When Ba3Y (Cmmm) is calculated with GGA-PBEsol (remark: without LO-TO splitting), the maximum zone-center phonon frequency (no LO-TO splitting) is 104 cm⁻¹.
When Ga6InP4Sb3 (Cm) is calculated with vdW-DF-C09 (remark: doubtful: it includes the strain energy of another functional's geometry), the heat of formation is -0.18 eV per atom.
We ran mBEEF on Ba2Zn2SiAl (P-6m2) and found that its density of states within about 0.2 eV of the Fermi energy is 0.470 states/eV per atom.
When Ti3RePd2 (P4/mmm) is calculated with HSE06 hybrid DFT, the single-crystal elastic constant C33 is 228.6 GPa, the single-crystal elastic constant C44 is 36.36 GPa, the Poisson's ratio (Hill) is 0.378, the longitudinal sound velocity v_l (polycrystalline) is 5.065 km/s, the transverse acoustic velocity v_T in polycrystalline form is 2.245 km/s and the Debye temperature from elastic constants is 302.6 K.